{"compound": "dissociative electron attachment to gas-phase Ir(C₂H₄)(CO) producing Ir(CO)⁻ and C₂H₄", "method": "ωB97M-V//ωB97X-D3(BJ)", "remark": "not checked against measurements; unsure, as CCSD(T) disagrees; includes a large, rough spin-orbit shift", "thermochemical threshold Eth(0 K) [eV]": 0.78}
{"compound": "dissociative ionization of gas-phase TeOCl by electron impact to give TeCl⁺ + O + 2e⁻", "method": "r2SCAN-D4//ωB97X-D3(BJ)", "remark": "not checked against measurements", "thermochemical threshold Eth(0 K) [eV]": 12.64}
{"compound": "electron-induced dipolar dissociation of gaseous SiF₂BrI into I⁻ and SiF₂Br⁺", "method": "CCSD(T)//ωB97X-D3(BJ)", "remark": "not checked against measurements", "thermochemical threshold Eth(0 K) [eV]": 8.63}
{"compound": "gas-phase dissociative attachment (e + Zr(SH) → SH + Zr⁻)", "method": "r2SCAN-D4//ωB97X-D3(BJ)", "remark": "not checked against measurements; a ground state's spin is unsure; an atom's spin-orbit lowering may be too small; the neutral has a lower form", "thermochemical threshold Eth(0 K) [eV]": 3.21}
{"compound": "electron-induced dipolar dissociation of gaseous ClF₄ into F⁻ and ClF₃⁺", "method": "ωB97M-V//ωB97X-D3(BJ)", "remark": "not checked against measurements", "thermochemical threshold Eth(0 K) [eV]": 9.57}
{"compound": "the gas-phase dissociative ionization e⁻ + CoCl2(SMe2) → CoCl(SMe2)⁺ + Cl + 2 e⁻", "method": "r2SCAN-D4//ωB97X-D3(BJ)", "remark": "not checked against measurements", "thermochemical threshold Eth(0 K) [eV]": 10.96}
{"compound": "the gas-phase ion-pair formation e⁻ + Ga(NEtMe)2 → Ga(NEtMe)⁺ + NEtMe⁻ + e⁻", "method": "r2SCAN-D4//ωB97X-D3(BJ)", "remark": "not checked against measurements", "thermochemical threshold Eth(0 K) [eV]": 7.75}
{"compound": "electron-impact ion-pair formation from gas-phase CrO₂I₂ giving I⁺ and CrO₂I⁻", "method": "ωB97M-V//ωB97X-D3(BJ)", "remark": "not checked against measurements; unsure, as CCSD(T) disagrees; the double hybrid and the other functionals disagree; includes a large, rough spin-orbit shift", "thermochemical threshold Eth(0 K) [eV]": 7.99}
{"compound": "CF₃CF₂CH₂ + H⁻ channel of DEA to gaseous CF₃CF₂CH₃", "system": "parent molecule: 1,1,1,2,2-pentafluoropropane", "method": "r2SCAN-D4//ωB97X-D3(BJ)", "remark": "not checked against measurements", "thermochemical threshold Eth(0 K) [eV]": 3.57}
{"compound": "the gas-phase dissociative ionization e⁻ + Ti(C5Me5)(OMe)2 → Ti(OMe)2⁺ + C5Me5 + 2 e⁻", "method": "PBE0-D3(BJ)//ωB97X-D3(BJ)", "remark": "not checked against measurements", "thermochemical threshold Eth(0 K) [eV]": 10.19}
{"compound": "HfCl₄⁻ formation by DEA to HfCl₄(py) with loss of pyridine in the gas phase", "system": "py: pyridine", "method": "B2GP-PLYP-D3(BJ)//ωB97X-D3(BJ)", "remark": "not checked against measurements", "thermochemical threshold Eth(0 K) [eV]": 0.05}
{"compound": "IrBr + Cl⁻ channel of DEA to gaseous IrClBr", "method": "CCSD(T)//ωB97X-D3(BJ)", "remark": "not checked against measurements", "thermochemical threshold Eth(0 K) [eV]": 0.39}
{"compound": "neutral loss of OH on electron ionization of gaseous AlH₂(OH) (products: AlH₂⁺ + OH + 2 e⁻)", "method": "CCSD(T)//ωB97X-D3(BJ)", "remark": "not checked against measurements", "thermochemical threshold Eth(0 K) [eV]": 12.68}
{"compound": "gas-phase dissociative ionization e⁻ + GeMe2(vinyl) → GeMe2⁺ + C2H3 + 2 e⁻", "method": "CCSD(T)//ωB97X-D3(BJ)", "remark": "not checked against measurements", "thermochemical threshold Eth(0 K) [eV]": 10.43}
{"compound": "reaction HfF₂Cl₂(g) + e⁻ → HfFCl₂⁻(g) + F(g)", "method": "CCSD(T)//ωB97X-D3(BJ)", "remark": "not checked against measurements", "thermochemical threshold Eth(0 K) [eV]": 5.46}
{"compound": "the gas-phase ion-pair formation e⁻ + As(SH)3 → As(SH)2⁺ + SH⁻ + e⁻", "method": "PBE0-D3(BJ)//ωB97X-D3(BJ)", "remark": "not checked against measurements", "thermochemical threshold Eth(0 K) [eV]": 7.69}